DFT results

RPBE predicts that NiHo2As2 in P6_3/mmc (remark: +0.92 eV on another face) has an adsorption energy of OOH calculated with the RPBE functional of 2.12 eV.
RPBE gives a (10-10)-oriented Bi3Rh2 surface in P6_3/mmc (slab: large) an adsorption energy of OOH calculated with the RPBE functional of 3.67 eV.
RPBE predicts that Pd20Te7 in R-3 (remark: +4.21 eV on another face) has an adsorption energy of OOH calculated with the RPBE functional of 3.912 eV.